First-principles data

HgCaBr<sub>2</sub>(11-20) surface (#166), film thickness 10.4 Å by DFT-LDA => surface energy γ 0.25 J/m^2
BST50 (BaSrTi<sub>2</sub>O<sub>6</sub>) (#99) by DFT (PBEsol) (remark: doubtful) => m<sub>h</sub>* (harmonic average over directions) 1.165 m₀
InGa7TeSe7 (P1), neutral Ga vacancy (site 3 of 7), 32-atom cell by rev-vdW-DF2 (remark: doubtful: the moment doesn't fit the electron count, so bands are partly filled on this k-mesh) => net magnetic moment of the simulation cell (spin only) 0.578 μ_B, max. atomic spin moment m<sub>s</sub> 0.137 μ_B
LaSrBaO<sub>3</sub> (#15) by TM (remark: doubtful: it includes the strain energy of another functional's geometry) => formation energy per atom -2.81 eV per atom
YSc3In2N6 (Amm2), neutral N vacancy (next to 2 In, 3 Sc and 1 Y), 24-atom cell by r2SCAN meta-GGA => mean radial shift ⟨Δr⟩ of the defect's first neighbours (negative if inward) 0.003 Å, maximum host-atom displacement Δr<sub>max</sub> 0.203 Å
Al<sub>2</sub>ZnLa<sub>4</sub>(10-11) surface (#166), film thickness 4.5 Å by HISS (remark: doubtful: it includes the strain energy of another functional's geometry) => surface energy γ 0.96 J/m^2
Ba3Au3Ag2 (Cmcm), (110) surface, 8.8 Å film by r2SCAN meta-GGA => calculated electronic band gap 0.00 eV
Ag<sub>3</sub>AsSe<sub>4</sub> (#31) by HSE06 hybrid DFT => calculated electronic band gap 0.76 eV